Relaxed structures from a DFT study of Sb on Zn's site in ZnTe (F-43m)

They can include metastable forms and reference structures, such as a clean host or a free molecule. Learned potentials proposed many of the starting structures, and made any amorphous part.

A periodic cell (SbTe108Zn107, charge +1), relaxed in HSE06:
216
Lattice="0 0 18.3418 0 18.3418 0 -18.3418 0 0" pbc="T T T"
Sb -3.044 3.044 0.013
Zn -15.262 3.054 0.003
Zn -9.189 3.053 0.004
Zn -12.225 6.116 0.004
Zn -9.188 9.188 0.01
Zn -3.053 9.189 0.004
Zn -18.332 12.225 0.003
Zn -12.223 12.223 0.004
Zn -6.116 12.225 0.004
Zn -15.258 15.258 0.01
Zn -3.054 15.262 0.003
Zn -18.267 18.267 0.038
Zn -12.225 18.333 0.003
Zn -6.182 6.182 0.05
Te -16.798 1.524 1.533
Te -10.701 1.523 1.534
Te -13.749 4.584 1.534
Te -7.657 4.584 1.536
Te -10.7 7.643 1.534
Te -16.774 7.674 1.544
Te -4.584 7.657 1.536
Te -13.744 10.705 1.538
Te -7.643 10.7 1.534
Te -1.522 10.701 1.534
Te -16.806 13.75 1.534
Te -10.705 13.744 1.538
Te -4.583 13.749 1.534
Te -13.749 16.806 1.534
Te -7.674 16.774 1.544
Te -1.524 16.798 1.533
Te -4.765 1.356 1.701
Te -1.356 4.765 1.7
Zn -18.267 3.019 3.132
Zn -12.225 3.054 3.066
Zn -6.191 3.096 3.141
Zn -15.266 6.115 3.066
Zn -9.183 6.123 3.073
Zn -3.095 6.192 3.141
Zn -18.334 9.183 3.065
Zn -12.224 9.172 3.066
Zn -6.123 9.184 3.073
Zn -15.278 12.226 3.066
Zn -9.172 12.224 3.066
Zn -3.054 12.225 3.066
Zn -18.329 15.27 3.07
Zn -12.226 15.278 3.066
Zn -6.115 15.266 3.065
Zn -15.27 18.329 3.07
Zn -9.183 18.334 3.065
Zn -3.019 18.267 3.132
Te -13.749 1.523 4.592
Te -7.674 1.513 4.625
Te -1.524 1.524 4.601
Te -16.777 4.592 4.622
Te -10.7 4.583 4.594
Te -4.585 4.585 4.605
Te -13.748 7.643 4.594
Te -7.641 7.641 4.592
Te -1.513 7.674 4.625
Te -16.805 10.7 4.594
Te -10.696 10.696 4.593
Te -4.583 10.7 4.594
Te -7.643 13.748 4.594
Te -1.523 13.75 4.592
Te -13.752 13.753 4.593
Te -16.808 16.808 4.59
Te -10.7 16.805 4.594
Te -4.592 16.777 4.622
Zn -15.258 3.047 6.141
Zn -9.192 3.059 6.143
Zn -3.054 3.054 6.137
Zn -18.333 6.115 6.133
Zn -12.224 6.116 6.122
Zn -6.122 6.122 6.132
Zn -15.278 9.171 6.121
Zn -9.171 9.171 6.122
Zn -3.059 9.192 6.143
Zn -18.333 12.226 6.121
Zn -12.225 12.225 6.12
Zn -6.116 12.224 6.122
Zn -15.278 15.278 6.12
Zn -9.171 15.278 6.121
Zn -3.047 15.258 6.141
Zn -18.329 18.329 6.129
Zn -12.226 18.333 6.121
Zn -6.115 18.333 6.133
Te -16.806 1.523 7.649
Te -10.696 7.642 7.648
Te -13.751 10.697 7.648
Te -7.641 10.696 7.648
Te -16.806 13.753 7.646
Te -10.697 13.751 7.648
Te -13.752 16.806 7.646
Te -1.523 16.806 7.649
Te -10.705 1.519 7.655
Te -4.583 1.523 7.65
Te -13.744 4.587 7.655
Te -7.643 4.583 7.651
Te -1.523 4.583 7.65
Te -16.804 7.643 7.65
Te -4.583 7.643 7.651
Te -1.518 10.705 7.655
Te -4.587 13.744 7.655
Te -7.643 16.804 7.65
Zn -18.332 3.054 9.174
Zn -12.223 3.053 9.176
Zn -6.116 3.053 9.174
Zn -15.276 6.116 9.175
Zn -9.171 6.115 9.175
Zn -3.053 6.116 9.174
Zn -18.333 9.172 9.175
Zn -12.224 9.17 9.175
Zn -6.115 9.171 9.175
Zn -15.278 12.225 9.174
Zn -9.17 12.224 9.175
Zn -3.053 12.223 9.176
Zn -18.333 15.278 9.173
Zn -12.225 15.279 9.174
Zn -6.116 15.276 9.175
Zn -15.278 18.333 9.173
Zn -9.172 18.333 9.175
Zn -3.054 18.333 9.174
Te -13.744 1.519 10.693
Te -7.643 1.523 10.698
Te -1.522 1.523 10.698
Te -16.805 4.583 10.698
Te -10.702 4.587 10.697
Te -4.583 4.583 10.698
Te -13.751 7.642 10.703
Te -7.642 7.642 10.701
Te -1.523 7.643 10.698
Te -16.806 10.696 10.703
Te -10.696 10.696 10.703
Te -4.587 10.702 10.697
Te -1.518 13.744 10.694
Te -13.751 13.751 10.702
Te -7.641 13.751 10.703
Te -16.805 16.805 10.699
Te -10.696 16.806 10.703
Te -4.583 16.805 10.698
Zn -9.188 3.047 12.211
Zn -15.256 3.059 12.207
Zn -3.053 3.053 12.21
Zn -18.326 6.123 12.215
Zn -12.224 6.115 12.228
Zn -6.113 6.113 12.218
Zn -15.277 9.171 12.228
Zn -9.17 9.17 12.229
Zn -3.047 9.188 12.211
Zn -18.333 12.224 12.227
Zn -12.224 12.224 12.229
Zn -6.115 12.224 12.228
Zn -15.278 15.278 12.228
Zn -9.171 15.277 12.228
Zn -3.059 15.256 12.207
Zn -18.334 18.334 12.216
Zn -12.224 18.333 12.227
Zn -6.123 18.326 12.215
Te -16.774 1.513 13.725
Te -4.584 1.521 13.742
Te -7.666 4.59 13.733
Te -1.52 4.584 13.742
Te -4.59 7.666 13.733
Te -1.513 16.774 13.725
Te -10.7 1.523 13.756
Te -13.748 4.583 13.756
Te -16.807 7.641 13.757
Te -10.697 7.642 13.757
Te -13.751 10.696 13.757
Te -7.642 10.698 13.757
Te -1.523 10.7 13.756
Te -16.804 13.748 13.755
Te -4.583 13.748 13.756
Te -10.696 13.751 13.757
Te -13.748 16.804 13.755
Te -7.641 16.807 13.757
Zn -6.182 3.007 15.216
Zn -18.258 3.096 15.207
Zn -3.006 6.182 15.216
Zn -3.095 18.258 15.207
Zn -12.225 3.053 15.283
Zn -15.266 6.122 15.277
Zn -9.181 6.113 15.286
Zn -18.326 9.184 15.276
Zn -12.224 9.171 15.283
Zn -6.113 9.181 15.286
Zn -15.276 12.224 15.283
Zn -9.171 12.224 15.283
Zn -3.053 12.225 15.283
Zn -18.333 15.266 15.284
Zn -12.224 15.276 15.283
Zn -6.122 15.266 15.277
Zn -15.266 18.333 15.284
Zn -9.183 18.326 15.276
Te -1.356 1.357 16.634
Te -4.733 4.734 16.665
Te -13.749 1.523 16.815
Te -7.657 1.521 16.815
Te -16.793 4.585 16.814
Te -10.7 4.583 16.816
Te -13.748 7.643 16.815
Te -7.666 7.666 16.809
Te -1.52 7.657 16.815
Te -16.805 10.701 16.816
Te -10.702 10.702 16.812
Te -4.583 10.7 16.816
Te -13.744 13.744 16.812
Te -7.643 13.748 16.815
Te -1.523 13.749 16.815
Te -16.777 16.777 16.807
Te -10.7 16.805 16.816
Te -4.585 16.793 16.814
Zn -18.258 6.192 18.303
Zn -15.256 9.192 18.34
Zn -9.192 15.256 18.34
Zn -6.191 18.258 18.303

A periodic cell (SbTe108Zn107, net moment 1 μB), relaxed in HSE06:
216
Lattice="0 0 18.3418 0 18.3418 0 -18.3418 0 0" pbc="T T T"
Zn -9.178 3.05 0.002
Zn -3.054 9.174 0.002
Zn -15.248 15.245 0.002
Sb -2.548 2.544 0.508
Te -16.839 1.541 1.512
Te -10.706 1.524 1.529
Te -13.758 4.586 1.525
Te -7.659 4.605 1.514
Te -10.708 7.647 1.525
Te -16.763 7.692 1.535
Te -4.609 7.655 1.514
Te -13.745 10.715 1.535
Te -7.651 10.704 1.525
Te -1.528 10.703 1.528
Te -10.719 13.742 1.535
Te -16.818 13.757 1.528
Te -4.589 13.755 1.525
Te -13.761 16.814 1.528
Te -7.695 16.759 1.536
Te -1.544 16.835 1.512
Te -4.892 1.315 1.738
Te -1.319 4.887 1.738
Zn -15.3 0.011 3.042
Zn -0.015 15.297 3.042
Zn -18.285 3.09 3.113
Zn -12.231 3.057 3.057
Zn -6.232 3.115 3.136
Zn -15.273 6.119 3.062
Zn -9.183 6.122 3.053
Zn -3.118 6.228 3.135
Zn -18.34 9.182 3.058
Zn -12.227 9.175 3.059
Zn -6.125 9.179 3.053
Zn -15.29 12.233 3.058
Zn -9.179 12.224 3.059
Zn -3.061 12.228 3.057
Zn -12.237 15.286 3.058
Zn -6.123 15.269 3.062
Zn -9.186 18.336 3.058
Zn -3.094 18.282 3.113
Te -13.761 1.525 4.58
Te -7.696 1.517 4.636
Te -1.544 1.541 4.56
Te -16.756 4.598 4.642
Te -10.705 4.587 4.586
Te -4.596 4.592 4.593
Te -13.749 7.648 4.591
Te -7.649 7.645 4.583
Te -1.521 7.692 4.635
Te -16.809 10.703 4.589
Te -10.702 10.698 4.591
Te -4.591 10.701 4.586
Te -7.652 13.745 4.591
Te -13.762 13.758 4.586
Te -1.529 13.757 4.58
Te -16.825 16.821 4.574
Te -10.707 16.805 4.589
Te -4.602 16.753 4.642
Zn -0.015 0.011 6.098
Zn -9.207 3.061 6.146
Zn -3.059 3.055 6.115
Zn -18.336 6.119 6.125
Zn -12.225 6.117 6.117
Zn -6.127 6.123 6.121
Zn -15.283 9.173 6.116
Zn -9.173 9.17 6.117
Zn -3.065 9.204 6.145
Zn -12.232 12.229 6.113
Zn -6.121 12.221 6.117
Zn 0.002 12.233 6.108
Zn -15.294 15.291 6.104
Zn -9.177 15.279 6.116
Zn -12.237 18.336 6.108
Zn -6.123 18.333 6.125
Zn -15.248 3.05 6.15
Zn -3.054 15.244 6.15
Te -16.818 1.525 7.637
Te -4.589 1.527 7.64
Te -7.65 4.587 7.646
Te -1.531 4.586 7.64
Te -16.807 7.648 7.649
Te -10.697 7.642 7.647
Te -4.591 7.646 7.646
Te -13.755 10.699 7.643
Te -7.645 10.694 7.647
Te -16.812 13.758 7.636
Te -10.703 13.751 7.643
Te -13.762 16.808 7.636
Te -7.652 16.804 7.649
Te -1.529 16.814 7.637
Te -10.719 1.517 7.653
Te -13.735 4.591 7.664
Te -1.521 10.715 7.653
Te -4.594 13.731 7.664
Zn -12.214 3.059 9.185
Zn -6.117 3.058 9.17
Zn 0.001 3.057 9.167
Zn -15.282 6.117 9.173
Zn -9.17 6.116 9.178
Zn -3.062 6.113 9.17
Zn -18.34 9.175 9.171
Zn -12.227 9.171 9.171
Zn -6.12 9.167 9.178
Zn -15.286 12.229 9.166
Zn -9.174 12.224 9.171
Zn -3.063 12.21 9.185
Zn -12.232 15.282 9.166
Zn -6.121 15.278 9.173
Zn 0.002 15.286 9.161
Zn -15.29 18.336 9.161
Zn -9.179 18.336 9.171
Zn -3.061 18.337 9.167
Te -13.745 1.517 10.679
Te -7.651 1.527 10.69
Te -1.528 1.524 10.692
Te -16.812 4.587 10.693
Te -10.689 4.585 10.709
Te -4.587 4.584 10.698
Te -13.751 7.642 10.701
Te -7.641 7.637 10.705
Te -1.531 7.647 10.69
Te -16.808 10.698 10.697
Te -10.698 10.695 10.7
Te -4.589 10.686 10.709
Te -7.645 13.748 10.701
Te -1.521 13.742 10.679
Te -13.755 13.751 10.695
Te -16.809 16.805 10.691
Te -10.702 16.804 10.697
Te -4.591 16.809 10.693
Zn -6.125 0 12.216
Zn -15.253 3.061 12.191
Zn -9.162 3.056 12.236
Zn -3.054 3.05 12.221
Zn -12.221 6.116 12.228
Zn -6.114 6.11 12.236
Zn -0.003 6.122 12.216
Zn -15.281 9.17 12.225
Zn -9.17 9.166 12.228
Zn -3.06 9.158 12.236
Zn -18.34 12.224 12.219
Zn -12.227 12.224 12.224
Zn -6.12 12.217 12.228
Zn -3.065 15.249 12.191
Zn -15.283 15.279 12.222
Zn -9.173 15.277 12.225
Zn -18.34 18.336 12.213
Zn -12.227 18.336 12.219
Te -16.762 1.517 13.703
Te -10.708 1.527 13.748
Te -4.609 1.539 13.739
Te -13.752 4.587 13.748
Te -1.542 4.605 13.739
Te -16.815 7.645 13.749
Te -1.531 10.704 13.748
Te -16.807 13.745 13.746
Te -4.591 13.749 13.749
Te -13.749 16.804 13.746
Te -7.649 16.811 13.749
Te -1.521 16.759 13.703
Te -7.634 4.577 13.765
Te -10.693 7.637 13.757
Te -4.581 7.63 13.765
Te -13.751 10.694 13.753
Te -7.641 10.689 13.757
Te -10.697 13.748 13.753
Zn -18.263 3.115 15.167
Zn -3.118 18.259 15.167
Zn -9.183 0 15.273
Zn -12.229 3.058 15.281
Zn -6.072 3.107 15.326
Zn -15.277 6.123 15.272
Zn -9.162 6.11 15.284
Zn -3.11 6.069 15.326
Zn -12.221 9.167 15.279
Zn -6.114 9.158 15.284
Zn -0.003 9.179 15.273
Zn -15.282 12.221 15.277
Zn -9.17 12.217 15.279
Zn -3.062 12.225 15.281
Zn -18.336 15.269 15.275
Zn -12.225 15.278 15.277
Zn -6.126 15.273 15.272
Zn -15.273 18.333 15.275
Te -1.318 1.315 16.506
Te -13.758 1.527 16.809
Te -7.659 1.539 16.789
Te -16.805 4.592 16.802
Te -10.7 4.584 16.811
Te -13.752 7.646 16.808
Te -7.634 7.63 16.817
Te -1.542 7.655 16.789
Te -16.812 10.701 16.807
Te -10.689 10.686 16.81
Te -4.587 10.696 16.811
Te -13.735 13.731 16.804
Te -7.65 13.749 16.808
Te -1.531 13.755 16.809
Te -16.756 16.753 16.797
Te -10.705 16.809 16.807
Te -4.596 16.802 16.802
Te -4.51 4.507 16.888
Zn -15.283 3.055 18.339
Zn -12.229 6.114 18.336
Zn -6.072 6.068 18.288
Zn -18.263 6.227 18.28
Zn -15.253 9.204 18.333
Zn -9.162 9.158 18.338
Zn -12.214 12.21 18.335
Zn -6.117 12.225 18.336
Zn 0.001 12.228 18.337
Zn -9.207 15.249 18.334
Zn -3.059 15.28 18.339
Zn -18.285 18.282 18.304
Zn -12.231 18.337 18.337
Zn -6.231 18.259 18.28
